Computed values

Calculations on an indium dopant on a tin site (site 2 of 3) in MgSnO2 [Pm, #6] (1 of 6 replaced) with rev-vdW-DF2 (remark: doubtful: the moment doesn't fit the electron count, so bands are partly filled on this k-mesh) yield a total spin magnetic moment of the cell of 0.714 μ_B and a largest on-site spin moment of 0.150 μ_B.